First-principles data

DFT (r2SCAN) predicts that Cs2H2FCl3 (space group Fmm2, orthorhombic) (-2.4% uniaxial strain along [100]) has a distance from cesium to the furthest atom in its first coordination sphere of 3.529 Å and a mean transverse strain ε_trans of 0.652 %. DFT (r2SCAN) predicts that Cs2PtCl2Br2 (space group Pmm2) has a distance from cesium to the furthest atom in its first coordination sphere of 3.706 Å. DFT (r2SCAN) gives orthorhombic CsPbBr3 (space group Pnma) (+0.8% uniaxial strain along [010]) a distance from cesium to the furthest atom in its first coordination sphere of 3.906 Å and a mean transverse strain ε_trans of -0.281 %. DFT (r2SCAN) gives CsK4H5 (space group C2/m) (-1.5% biaxial strain in the (001) plane) a distance from cesium to the furthest atom in its first coordination sphere of 3.050 Å and a strain component in the direction normal to (001) of 0.809 %.